DFT results

rhombohedral HfSSe in #160 (uniaxial strain ε = -1% along [1$\bar{1}$00]) was studied in r2SCAN+D3(BJ)-ATM, where its calculated E$_g$^dir equals 0.552 eV.

Within GGA-PBE, hexagonal Tm$_3$Mn$_8$In in #194 is found to have a formation energy per atom of 0.04 eV atom⁻¹.

cubic LiMg$_2$Zn in #225 was studied in GGA-PBE, where its atomic volume equals 18.2 Å³ per atom.

rhombohedral ordered Cd$_{0.125}$Zn$_{0.875}$Te in #160 was studied in bond-order (force field), where its second-order elastic constant C$_{44}$ equals 19.60 GPa, its ν$_H$ equals 0.334, its longitudinal sound velocity v$_l$ (polycrystalline) equals 3.691 km s⁻¹, its polycrystalline transverse sound velocity equals 1.844 km s⁻¹ and its elastic-constant Debye temperature T$_D$ equals 202.6 K.